PBEsol predicts that Cd₂Te₃Zn (C2) has a Debye temperature Θ_D from the average sound velocity of 178.7 K.
revPBE gives a neutral W monovacancy (next to 5 S and 1 Te) in a sheet of S₅TeW₃ (27-atom cell) (remark: doubtful) an electron affinity of 4.7 eV.
TPSS predicts that a (110)-oriented ordered LiCl₀.₅Br₀.₅ surface (P4/mmm) (10.7 Å film) has an IP of 7.0 eV.
PBE gives ordered Sn₀.₂₅Si₀.₇₅ (P2₁/m) a DOS within ~0.4 eV of E_F of 0.179 states/eV per atom.
PBE gives Fe₂Ni₂PdPt₃ (Cmmm) a formation enthalpy of -0.2 eV/atom.
HSE06 predicts that Al₆As₅Sb (P31m) has a calculated maximum gap around the Fermi energy of 2.217 eV and a calculated occupied-unoccupied gap of 2.217 eV.
r2SCAN gives rock-salt TiN (Fm-3m) a DOS within ~0.2 eV of E_F of 0.413 states/eV per atom and an average v_F of 7.238 10⁵ m/s.
TPSS gives Si replacing Ir in rutile-type IrO₂ (1 in 8) a DOS within ~0.4 eV of E_F of 0.425 states/eV per atom.